First-principles data

| Compound | Space group | Theory | Remark | Highest Γ-point phonon frequency [cm-1] |
|---|---|---|---|---|
| SrCl₄ | P-1, No. 2 | PBEsol | without LO-TO splitting | 361 |